formula, symmetry, method, result
KMn₂AsTe, "I4mm, tetragonal", the RPA on the spins' coupling (on r2SCAN+U's orbitals), RPA ferromagnetic stabilization energy -306 meV per magnetic atom; exchange coupling J through a single anion (RPA) -76.4 meV
Ga₃MoO₆, "Cm, monoclinic", the RPA on the spins' coupling (on r2SCAN+U's orbitals), RPA ferromagnetic stabilization energy -155 meV per magnetic atom
AgMn₂AlTe₄, "C2, monoclinic", the RPA on the spins' coupling (on r2SCAN+U's orbitals), RPA ferromagnetic stabilization energy -267 meV per magnetic atom
Fe₂O₂(OH)₂·H₂O, "P2₁, monoclinic", the RPA on the spins' coupling (on r2SCAN+U's orbitals), RPA ferromagnetic stabilization energy -162 meV per magnetic atom
SrCu2Ni2F12, Pn-3, the RPA on the spins' coupling (on r2SCAN+U's orbitals), RPA ferromagnetic stabilization energy -173 meV per magnetic atom; exchange coupling J through a single anion (RPA) -28.8 meV
LiCrTc₂O₆, "R3, rhombohedral", the RPA on the spins' coupling (on r2SCAN+U's orbitals), RPA ferromagnetic stabilization energy -125 meV per magnetic atom
Mg₃Mo₂O₆, "C2/m, monoclinic", the RPA on the spins' coupling (on r2SCAN+U's orbitals), RPA ferromagnetic stabilization energy -448 meV per magnetic atom
rock-salt MnO, Fm-3m, the RPA on the spins' coupling (on r2SCAN+U's orbitals), RPA ferromagnetic stabilization energy -69 meV per magnetic atom